Calculated properties

Task: estimate the HSE06 hybrid DFT result for N_O near the SiO2/GaN polar-face interfaces (interface 1 between GaN (Ga face, (0001)) and amorphous SiO2, 0.7 Å into the SiO2, mixed site with 2 Ga and 1 Si neighbours) (remark: one site in one model; this method missed its lab check).
Answer: E_t − E_v (+1/0), GaN 0.80 eV, trap level (+1/0) below E_C of GaN 2.41 eV, defect level (+1/0) above E_V of a-SiO2 1.84 eV, E_C − E_t (+1/0, a-SiO2) 5.63 eV, E_t − E_v (0/-1), GaN 1.94 eV and trap level (0/-1) below E_C of GaN 1.27 eV

Task: estimate the HISS result for an N vacancy close to the Si3N4/GaN interface for the two polar orientations of GaN (at a depth of 1.4 Å in GaN, measured from interface 1 between its Ga face (0001) and Si3N4) (remark: one site in one model; a metastable level in HSE06; the same calculation in HSE06 missed its lab check).
Answer: E_t − E_v (+3/+2), GaN 0.94 eV, E_t − E_v (+2/+1), GaN 0.78 eV and E_t − E_v (+1/0), GaN 3.54 eV

Q: What does HSE06 hybrid DFT give for C on Ga's site with added H near the interface of Al2O3 on GaN(0001) (at a depth of 1.3 Å in GaN, measured from interface 1 between its Ga face (0001) and Al2O3) (remark: one site in one model; a metastable level; the passivant doesn't stay bonded at the defect; this method missed its lab check)?
A: The E_t − E_v (+1/0), GaN is 1.18 eV.